Crystal; Case; Functional; Remark; Phonon thermal conductivity normal to the c-axis at 300 K [W m-1 K-1]; c-axis lattice thermal conductivity κL at 300 K [W m-1 K-1]
α-Al2O3; hydrogen-for-oxygen substitution (HO), N_defect = 1e20 cm^-3, charge state +1, free-carrier scattering omitted; HSE06 (partly with r2SCAN force constants) + T-matrix and Boltzmann transport; "the same calculation in r2SCAN missed its lab check on dopants that give free carriers; the defect's scattering is probably a little low"; 33.6; 35.3